Formula	Space group	System	Functional	Remark	Result
clean Rh(111)	-	O atom (in C4MoO4; bonded to C and Mo) of reacted Mo(CO)6 (split into C4MoO4 (on Rh) and 2 × CO (on Rh)), at a coverage of 1.01/nm²	RPBE ΔSCF on r2SCAN+rVV10 geometries	not checked against measurements; other products may be lower	chemical shift ΔEb of the O 1s photoelectron line against C-bonded O in Mo hexacarbonyl vapour, on adding the substrate's work function before adsorption -3.75 eV
Ag2 Ca1 Ge2	I4/mmm	-	r2SCAN	not checked against measurements	electron-phonon coupling strength λ 0.300; λtr along the a axis 0.301; transport electron-phonon coupling strength λtr for current along c 0.284; logarithmically averaged phonon energy ħω_log 12.8 meV
O2 adsorbed on Cu(111)	-	-	optB88-vdW//rev-vdW-DF2	the same calculation in rev-vdW-DF2 missed its lab check	Ead (negative = bound) -1.06 eV; ΔEf [H2O(g)/H2(g) reference] 3.71 eV
adsorbed W monomer on Mo(110) stretched biaxially by 3%	-	-	r2SCAN+rVV10	this method missed its lab check on metal adatoms	ΔE_ads from the free atom (negative = exothermic) -6.614 eV
atomic Cl adsorbed on fluorinated MgO(111), with 13.1 bridging F per nm²	-	surface coverage 1.09 /nm²	r2SCAN+rVV10	-	Q_Bader(adsorbate), net -0.03 e; vacuum-level change caused by the adsorbate 0.15 eV; absolute net spin population of the adsorbate from Hirshfeld analysis 0.94 μ_B
amorphous In-Ga-Zn oxide (In:Ga:Zn = 3:1:2)	-	Zn atom (neighbours O at 1.88, 1.98 and 2.04 Å; nearest metal In at 2.95 Å; 2.06 Å from the defect) at an O vacancy (charge +1; the missing O was bonded to 1 In, 1 Ga and 2 Zn; nearest metals Ga at 2.0 Å, Zn at 2.1 Å, Zn at 2.3 Å, In at 2.6 Å and Ga at 3.3 Å)	LAK on r2SCAN geometries	a learned potential made the glass; this form is never the stable one in HSE06	s-orbital spin population in the atom's PAW sphere 0.039 electrons; atomic p spin population (PAW sphere) 0.042 electrons; d contribution to the atomic spin moment inside the PAW sphere 0.003 electrons
amorphous In-Zn mixed oxide with a molar In-to-Zn ratio of 2:1	-	O atom (bonded to 3 In; 3.06 Å from the defect) at interstitial H (charge -1; as a hydroxyl; nearest metals In at 2.5 Å, In at 2.8 Å, In at 2.8 Å, In at 3.1 Å and In at 3.4 Å)	HSE06 on r2SCAN geometries	such values missed their lab check; a learned potential made the glass; metals trap two of the electrons, and in HSE06 such forms are almost never as stable as charge +1; includes a lasting rearrangement of the glass	C_Q(¹⁷O) 3.53 MHz
amorphous TiO2 with 4.1 OH per nm²	-	tetrakis(dimethylamido)hafnium adsorbed on a full inhibitor layer of trimethoxy(propyl)silane (bound by Si(nPr)(OMe)3 + H* → SiC5H13O2* + CH4O; 2.0 per nm²), less one molecule per cell,, 1.46 nm² cell	HSE06-D3(BJ)//r2SCAN+rVV10	not checked against measurements; one patch of a glass that a learned potential made	adsorption energy for molecular (undissociated) adsorption, negative if favorable -1.09 eV
Na + In system (two neutral atoms in free space)	-	lowest state found, E(AB) − E(A) − E(B)	scalar-relativistic ωB97M-V	not checked against measurements	interaction energy at a separation of 1.8 Å 4.504 eV; interaction energy at a separation of 2 Å 2.318 eV; interaction energy at a separation of 2.2 Å 0.976 eV; interaction energy at a separation of 2.4 Å 0.223 eV; interaction energy at a separation of 2.6 Å -0.317 eV
amorphous In-Ga-Zn-O (In:Ga:Zn = 1:3:2)	-	O atom (bonded to 1 In, 1 Ga and 2 Zn at 1.84 to 2.14 Å), melt-quench model no. 2, without defects	HSE06 on r2SCAN geometries	such values missed their lab check; a learned potential made the glass	C_Q(¹⁷O) 3.07 MHz
entrance-channel complex of the gas-phase TaF5 + CH3OH → Ta(CH3O)F4 + HF protolysis	-	calculated as a singlet	ωB97X-D3(BJ)	-	H–F distance (bond formed in the reaction) 2.33 angstrom; hydrogen-fluorine bond order from Mayer analysis for the bond that the reaction forms 0.00
the reaction IrCp(CO)2(g) + 1/2 chd(g) → Ir(s) + 1/2 C6H6(g) + CpH(g) + 2 CO(g)	-	chd: 1,3-cyclohexadiene	ωB97M(2) with measured sublimation enthalpies	the same calculation in ωB97M-V missed its lab check	ΔH(298 K) of reaction 1.44 eV
Al8 Mo3	C2/m	Al-on-Mo antisite, Mo(4i), β = 101°	PBEsol + defect scattering theory	not checked against measurements; only the initial slope, as a whole at.% may add far less; may not be converged with the cell's size	Δρ0,avg/c in the dilute limit 3540 μΩ cm per at.%
the reaction Al(C2H5)3* + IrF6* → Al(C2H5)3F* + IrF5* on Al/Ir-terminated IrAl(110)	-	-	r2SCAN+rVV10//rev-vdW-DF2	this method puts whole depositions too far uphill; a bond is so stretched that an adsorbate may be little more than its pieces; the surface itself rearranges	reaction energy relative to isolated adsorbed species, without coadsorbate interactions -2.80 eV
dissociation step MoO2(NH2)Cl2(ad) → MoO2Cl2(ad) + NH2(ad) on β-Mo2N(001) with mixed Mo/N termination	-	-	r2SCAN+rVV10//rev-vdW-DF2	the same calculation in rev-vdW-DF2 missed its lab check	activation energy (Ea) relative to the adsorbed reactant state 0.54 eV
B2 Nb1 Ni1	Pnma	r2SCAN-relaxed structure, b < a < c	r2SCAN + Boltzmann transport with a constant relaxation time	this method missed its lab check on Hall coefficients for a constant mean free path; so anisotropic that a polycrystal's value can lie far from the mean	weak-field ordinary Hall coefficient at 295 K with the magnetic field along the a axis -12.1 ×10⁻¹⁰ m³/C; low-field ordinary Hall constant at 295 K for a field applied along the b direction (positive if hole-like) 3.86 ×10⁻¹⁰ m³/C; RH (ordinary, B → 0, B ∥ c, T = 295 K, negative if electron-like) 0.741 ×10⁻¹⁰ m³/C; directionally averaged low-field Hall coefficient R0 at T = 295 K -2.51 ×10⁻¹⁰ m³/C
Gd,Ge-codoped polar orthorhombic (Pca2_1) Hf0.5Zr0.5O2 with Gd on 6.25% and Ge on 3.12% of the cation sites and compensating vacancies on 1.56% of the O sites	-	zero stress, single Zr15Hf14Gd2GeO63 SQS cell, homogeneous polarization switching with polar and spacer layers interchanged	r2SCAN+rVV10	-	average anion displacement during polarization switching, measured against the cations 0.502 angstrom; path-averaged effective charge of an anion -1.96 e
hydroxylated rutile SnO2(110), with 4.7 terminal OH and 4.7 bridging OH per nm²	-	reaction (O)2Sn(NMe2)2* + H2O → (O)2Sn(NMe2)(OH)* + HNMe2 (co-reactant's ligand exchange; following O-H* + Sn(NMe2)4 → O-Sn(NMe2)3* + HNMe2 and then O-H* + O-Sn(NMe2)3* → (O)2Sn(NMe2)2* + HNMe2; the grafted Sn is bonded to two O of the surface), 1.29 nm² cell	transition-state theory on HSE06-D3(BJ)//r2SCAN+rVV10	r2SCAN+rVV10 missed its lab check on barriers; a lower path may exist; sensitive to the slab's thickness; the products lie above the transition state; the starting fragment isn't quite the equation's	log10(rate/s⁻¹) per free site from the gas at 1 Torr, 100 °C 3.6; log10(rate/s⁻¹) per free site from the gas at 1 Torr, 200 °C 3.2; log10(rate/s⁻¹) per free site from the gas at 1 Torr, 300 °C 2.9; log10(rate/s⁻¹) per free site from the gas at 1 Torr, 400 °C 2.7; log10 k (s⁻¹) for barrier crossing from the adsorbed state, 100 °C 6.4; log10 k (s⁻¹) for barrier crossing from the adsorbed state, 200 °C 7.8
wurtzite GaN	P63mc	Sb on Ga's site, in its lowest form at each charge	HSEsol	not checked against measurements	minimum principal component of the elastic dipole tensor for q = 0 (positive = expansive) 11.4 eV; intermediate principal elastic dipole component, charge 0 (sign convention: positive = expansive) 11.4 eV; elastic dipole tensor, max. principal value (q = 0, > 0 for expansion) 20.2 eV
densified glassy SiO2	-	one triplet O2 molecule	rev-vdW-DF2 on r2SCAN+rVV10 geometries	not checked against measurements; the glass is a bond-switching model; the search can miss sites where the gas takes an electron or reacts	solution energy E_sol at the lowest-energy site (gas-phase reference, negative = bound, median over 5 simulation cells) -0.03 eV
the (10-15) twin boundary in WC-type TaN	-	-	PBEsol + Landauer transport	the same calculation in r2SCAN missed its lab check on pure metals' clean boundaries; sensitive to the cell, as the crystal has few channels	RA 53.9 fΩ m²; mean electron reflectance 63.8 %; ballistic Landauer conductance per unit area 0.01183 ×10¹⁵ S/m²
amorphous In-Ga mixed oxide with a molar In-to-Ga ratio of 2:1	-	Ga atom (bonded to 4 O; to 5 O without the defect; 2.19 Å from the defect) at an O vacancy (charge 0; the missing O was bonded to 3 In and 1 Ga; nearest metals In at 1.7 Å, In at 2.0 Å, Ga at 2.2 Å, In at 2.7 Å and Ga at 3.3 Å)	LAK on r2SCAN geometries	such values missed their lab check; a learned potential made the glass; includes a lasting rearrangement of the glass; the sign means little, as η is near 1	⁷¹Ga C_Q -10.8 MHz
gas-phase reaction P(OtBu)3 → P(OtBu)2 + OtBu	-	-	ωB97M(2)//PBE0-D3(BJ)	not checked against measurements	BDE_298 386.0 kJ/mol
Si	Fd-3m	ordered substitutional alloy with Ti occupying 1/16 of the Si sites, charge-neutral Si15Ti cell with F-43m symmetry, sheared on the (111) plane in the [11-2] direction, remaining stresses relaxed to zero	r2SCAN	-	shear-induced dilatation at 1.4% shear strain 0.0 %; shear-induced dilatation at 3.5% shear strain 0.0 %; shear-induced dilatation at 7% shear strain -0.2 %; shear-induced dilatation at 10.5% shear strain -0.4 %; shear-induced dilatation at 14% shear strain -0.7 %; shear-induced dilatation at 17.5% shear strain -1.1 %
amorphous In-Ga mixed oxide with a molar In-to-Ga ratio of 3:1	-	O atom (bonded to 3 In; 2.78 Å from the defect) at an O vacancy holding two H (charge 0; as two H on metals; the missing O was bonded to 3 In; nearest metals In at 1.9 Å, In at 2.1 Å, In at 2.1 Å, In at 3.7 Å and In at 3.7 Å)	LAK on r2SCAN geometries	such values missed their lab check; a learned potential made the glass	C_Q(¹⁷O) 5.63 MHz
TiN(100) (clean surface)	-	reaction Ru(PhEt)(Et-chd) → Ru(PhEt)* + Et-chd* (Ru(PhEt)(Et-chd) = (1-ethyl-1,4-cyclohexadiene)(ethylbenzene)ruthenium) at a full inhibitor layer of butylphosphonic acid (bound by BuPO3H2 → PC4H10O3* + ½ H2; 5.6 per nm²), less one molecule per cell,, 1.78 nm² slab cell, gas phase at 10 Pa	transition-state theory on optB88-vdW//r2SCAN+rVV10	not checked against measurements; a surface atom is drawn up, over an unknown barrier; from a constrained structure, not a true saddle; its electronic state is in doubt; the final products' energy is unknown; with estimated vibrations	log10 of the net rate per site in s⁻¹ at 150 °C, ignoring competing reactions -94.0; log10 of the net rate per site in s⁻¹ at 250 °C, ignoring competing reactions -76.3; log10 of the net rate per site in s⁻¹ at 350 °C, ignoring competing reactions -64.3
clean Si(001)-(2×1) surface with one C substituted just below the reaction site	-	reaction SiH3CH3(g) → SiH2CH3* + H* (dissociative adsorption) at the two atoms of one dimer (bare Si and bare Si), surface cell area 2.36 nm²	transition-state theory on RPBE//r2SCAN+rVV10	r2SCAN+rVV10 missed its lab check on barriers	log10(rate/s⁻¹) per free site from the gas at 1 Torr, 400 °C -0.8; log10(rate/s⁻¹) per free site from the gas at 1 Torr, 600 °C -0.1; log10(rate/s⁻¹) per free site from the gas at 1 Torr, 800 °C 0.3; log10(rate/s⁻¹) per free site from the gas at 1 Torr, 1000 °C 0.6
In2 Li1 Rh1	Fm-3m	-	RPBE + Boltzmann transport with electron-phonon scattering	the same calculation in r2SCAN missed its lab check	ρph(295 K) 10.5 μΩ-cm; λ_mfp at 295 K, from ρλ/ρe-ph 9.36 nm
gaseous Al(EtCp)Me2⁺	-	doublet, cation of: (ethylcyclopentadienyl)dimethylaluminium	ωB97X-D3(BJ)	-	zero-point vibrational energy 5.770 eV
dissociation of adsorbed CH3OH into adsorbed CH2OH and adsorbed H on the Si-terminated (021) surface of C49-TiSi2 (indexed with a < c < b)	-	-	harmonic transition-state theory on optB88-vdW//rev-vdW-DF2	the same calculation in rev-vdW-DF2 missed its lab check on barriers	log10 of the forward rate coefficient in s⁻¹ at 200 °C -1.1; log10 of the forward rate coefficient in s⁻¹ at 300 °C 1.1; log10 of the forward rate coefficient in s⁻¹ at 400 °C 2.6; log10 of the reverse rate coefficient in s⁻¹ per surface site at 300 °C, for unit coverages of the reacting species -3.3; common logarithm of the reaction probability per molecule striking the surface from the gas at 300 °C -10.7
amorphous Ga-Zn oxide (Ga:Zn = 1:2)	-	H atom (of a hydroxyl; nearest O at 0.973 and 2.34 Å; its O has Zn at 2.06 Å (which has 4 O), Zn at 2.21 Å (4 O), Zn at 2.30 Å (5 O)) at interstitial H (charge +1; as a hydroxyl; nearest metals Zn at 2.5 Å, Zn at 2.5 Å, Zn at 2.7 Å, Zn at 2.9 Å and Zn at 3.2 Å)	r2SCAN	such values missed their lab check, which had only other elements; a learned potential made the glass; includes a lasting rearrangement of the glass	C_Q(²H) 0.283 MHz; electric field gradient asymmetry parameter 0.03
gas-phase conversion of TaBr5 to Ta(SiH3)Br4 via silylation by SiH4 with release of HBr	-	-	ωB97X-D3(BJ)	-	molar reaction entropy ΔrS at T = 298 K and p = 1 bar 16.7 J/(mol K); zero-point vibrational energy contribution to the heat of reaction -2.3 kJ/mol